Simulation summary

Si2GeC2 [Cm]
functional: DFT-r2SCAN
mean Ge–neighbor distance (2 nearest neighbors): 2.137 Å
mean Si–neighbor distance (2 nearest neighbors): 1.914 Å